{"compound": "MgSeO4", "space_group": "I-4", "system": "-1.5% biaxial strain in the (001) plane", "method": "MS0", "E(ε) − E(0) [meV/atom]": 0.698, "mean in-plane stress σ_∥ (positive = tensile) [GPa]": -0.221}
{"compound": "In5Sb3SnTe", "space_group": "P1", "system": "ε_[010] = -3.6%, uniaxial", "method": "r²SCAN", "E(ε) − E(0) [meV/atom]": 7.538, "longitudinal stress in uniaxial tension (+) or compression (−) [GPa]": -1.874}
{"compound": "Ga3AlBP5", "space_group": "R3m", "system": "-1.5% uniaxial strain along [11-20]", "method": "PBEsol", "E(ε) − E(0) [meV/atom]": 1.848, "longitudinal stress in uniaxial tension (+) or compression (−) [GPa]": -2.156}
{"compound": "hafnon (hafnium silicate)", "system": "(100) in-plane biaxial strain of -1%", "method": "r²SCAN", "E(ε) − E(0) [meV/atom]": 3.969, "mean in-plane stress σ_∥ (positive = tensile) [GPa]": -6.016}